Simulation summary

When a missing O atom paired with a substitutional Nb impurity at the Hf site (V_{O}–Nb_{Hf}) in m-HfO2 (4-coordinate O site, mean O–Hf bond length 2.20 Å, spin-only moments 1 μB (charge 0) and 2 μB (charge -1)) is calculated with HISS (remark: this method missed its lab check), the acceptor level (0/-) above E_v is 5.17 eV and the acceptor level (0/-) below E_c is 1.41 eV.
We ran PBEsol (partly with r2SCAN force constants) + T-matrix on a Ni interstitial defect (Ni_{i}) in 3C-CSi (F-43m) (charge state q = 0) (remark: not checked against measurements) and found that its resonant frequency of phonon–defect scattering is 4.9 THz.
We ran RPBE on the bcc Mo(001)–hcp Ru(10-10) contact (from bottom to top, interface supercell of 7:6 surface cells, strain no more than 1.5%, close-packed rows 11° off those of the crystal before) (remark: the same calculation in r2SCAN missed its lab check; an idealized interface; a lower structure may exist) and found that its adhesion work of Ru atop Mo is 4.29 J/m².
When the Σ3 (111)[1-10] symmetric tilt grain boundary in rock-salt TaC is calculated with PBEsol (remark: not checked against measurements; sensitive to the k-points), the σ_GB (grain boundary energy) is 0.209 J/m².
We ran r2SCAN on r2SCAN+rVV10 geometries on a Ge atom (in ClGe; bonded to Cl, and to 2 Ru of the surface) of reacted GeCl4 (split into ClGe (on Ru) and 3 × Cl (on Al and Ru)) on pristine RuAl(110) (adsorbed at a surface density of 1.00 × 10¹⁴ per cm²) (remark: other products may be lower) and found that its Bader charge on Ge in the ground state is 0.51 e, its Bader charge of Ge with the core hole (hole charge included) is 0.26 e and its increase in the adsorbate's Bader electron population with the core hole (an overestimate of the charge transfer) is 1.20.
We ran ωB97M-V//ωB97X-D3(BJ) on the vapor-phase elimination of atomic H from CHF2Br to give CF2Br (remark: not checked against measurements) and found that its bond dissociation energy D_0 is 4.27 eV.
We ran PBEsol + transition-state theory with r2SCAN vibrations on Al3Y (P6_3/mmc) (0.2 at.% Al-rich) (remark: the same calculation in r2SCAN missed its lab check on diffusion in compounds; a lower path may exist) and found that its local Arrhenius slope −k_B ∂ln D/∂(1/T) at 300 °C for net-transport, non-tracer D of Y along c is 3.47 eV, its log10 of the mass-transport (non-tracer) diffusion coefficient of Y along the c axis in cm²/s at 100 °C is -49.0, its log10 of the mass-transport (non-tracer) diffusion coefficient of Y along the c axis in cm²/s at 300 °C is -32.6 and its log10 of the mass-transport (non-tracer) diffusion coefficient of Y along the c axis in cm²/s at 400 °C is -28.1.
We ran ωB97M-V//ωB97X-D3(BJ) on the gas-phase dissociation Co(allyl)(CO)⁻ → Co(CO) + allyl⁻ (remark: not checked against measurements; spin-contaminated) and found that its dissociation energy at 0 K is 3.14 eV.
When the reaction C2H4(g) → C2H4* (addition to dangling bonds; one C atom bonds to each site) at two neighbouring rebonded atoms at a step's foot (bare Si and bare Si) on 2×1-reconstructed Si(001) with rebonded SB steps, otherwise H-terminated (surface supercell of 4.73 nm²) is calculated with HSE06-D3(BJ)//r2SCAN+rVV10 (remark: not checked against measurements), the overall reaction energy, from the separated reactants to the product is -2.71 eV.
We ran ωB97M-V/SMD//B3LYP-D4 on the aqueous cleavage of the Si-N bond of SiF3-N(SiH3)2 (a cluster model of silicon nitride) by F⁻ with NH4⁺ (3 further explicit waters, etchant at 1 mol/L, its parts already together, associative path) (remark: this method missed its lab check; the change with temperature is unreliable; ωB97M-V's Si-N barriers are far below those from measured etch rates) and found that its overall free-energy barrier ΔG‡ (80 °C, largest climb from the reactants or any earlier minimum) is 41.1 kJ mol⁻¹ and its common logarithm of the transition-state theory (TST) rate per bond per second with 1 molar pre-associated etchant at 80 °C is 6.8.
We ran r2SCAN on r2SCAN+rVV10 geometries on the reaction Ga-O + H2 → Ga-H + H-O of one molecule with one Ga-O bond in amorphous InGaZnO4 (lowest found in a search over such bonds) (remark: the same calculation in r2SCAN+rVV10 missed its lab check on reaction energies; a learned potential made the glass; the search is unsure in glasses with a metal; reducing the cations instead may be far more favourable) and found that its ΔE_r with respect to the isolated gas molecule and the empty glass host (exothermic if < 0) is -0.04 eV.
When bis(ethylcyclopentadienyl)ruthenium adsorbed on a full inhibitor layer of methanesulfonic acid (bound by MeSO3H + NH2* → CH3SO3* + NH3; 3.4 per nm²), less one molecule per cell, on amorphous Si3N4 with 4.3 NH2 and 4.3 NH per nm² (1.16 nm² cell, gas at 10 Pa) is calculated with transition-state theory on HSE06-D3(BJ)//r2SCAN+rVV10 (remark: not checked against measurements; one patch of a glass that a learned potential made; the slab has a lower form; with estimated vibrations), the log10 of the equilibrium fractional coverage of the molecular (non-dissociated) precursor state at 250 °C, ignoring its reactions is -5.7.
When polar orthorhombic (Pca21) Hf0.5Zr0.5O2 with W on 6.25% of the cation sites and compensating vacancies on 3.12% of the cation sites (stress-free, one quasi-random Zr15Hf14W2O64 cell, uniform polarization reversal through the tetragonal structure) is calculated with PBEsol (remark: the same calculation in r2SCAN+rVV10 missed its lab check; the tetragonal structure is distorted; real films switch at far lower fields), the E_c (intrinsic, max. path slope, forward) is 12.3 MV/cm and the intrinsic coercive field for backward switching, from the steepest slope of the energy path is 10.9 MV/cm.
We ran PBEsol on the Au impurity on the (111) surface of Ni (Fm-3m) ((557) vicinal, no reconstruction, ⟨110⟩/{100} steps, terrace width 12.0 Å, Au–Au separation 7.3 Å parallel to the step, energy zero: Au_Ni in the surface layer at mid-terrace) (remark: not checked against measurements) and found that its site energy for substitution of a step-edge Ni atom is -0.20 eV, its substitutional site energy at a surface-layer Ni position at the step bottom is 0.22 eV, its relative energy of the step-bound adatom configuration (additional Ni atom taken at the bulk energy per atom) is 0.02 eV and its site energy as a terrace adatom (extra Ni atom referenced to the bulk) is 0.78 eV.
We ran r2SCAN + a Boltzmann size-effect model on In3Mg (Pm-3m) ((111) surface orientation, in-plane transport direction orthogonal to [10-1], no grain boundaries, purely diffuse surface scattering) (remark: not checked against measurements; its bulk resistivity comes from a calculation that missed its lab check) and found that its ρ_film (5 nm, 295 K) is 16.1 uOhm cm, its ρ_film (10 nm, 295 K) is 12.3 uOhm cm and its ρ_film (20 nm, 295 K) is 10.2 uOhm cm.
We ran CCSD(T)//ωB97X-D3(BJ) on the gas-phase reaction HF + Si(NH2)4 → NH3 + SiF(NH2)3 (second reactant: a molecular model of an amino group; surface modeled: silicon nitride) (remark: not checked against measurements) and found that its ΔH_r(T = 298 K) is -92.0 kJ mol⁻¹.